- Fe2C7O7S2 (space group Pnma): r2SCAN+rVV10 bulk modulus 11 GPa
- PbTiTeO6 (space group P312): r2SCAN bulk modulus 105 GPa
- HfZnAlGe (space group Pmmm): r2SCAN bulk modulus 111 GPa
- Sr2(AsO4)Cl (space group Cmce): r2SCAN bulk modulus 61 GPa
- Sr3Mg2As2Se2 (space group R-3m): r2SCAN+rVV10 bulk modulus 50 GPa
- OsIr (space group Pmma): r2SCAN bulk modulus 406 GPa
- Na2HgIn (space group F-43m): r2SCAN+rVV10 bulk modulus 30 GPa
- Cu4S3 (space group P63/m): PBEsol bulk modulus 66 GPa
- KTlIn2Se4 (space group P4/mcc): r2SCAN+rVV10 bulk modulus 30 GPa
- BaNiO2 (space group Cmcm): r2SCAN+U bulk modulus 85 GPa
- CoSbSe (space group Pmn21): r2SCAN+D3 bulk modulus 116 GPa
- NbSiAs (space group P4/nmm): PBEsol bulk modulus 167 GPa
- LiLa2YTa2O8F4 (space group P-1): r2SCAN bulk modulus 116 GPa
- Bi2TeS2 (space group Pnma): r2SCAN+D4 bulk modulus 31 GPa
- TiV2O7 (space group C2): r2SCAN bulk modulus 80 GPa
- CaSb6O4(PO4)4 (space group P-1): r2SCAN bulk modulus 40 GPa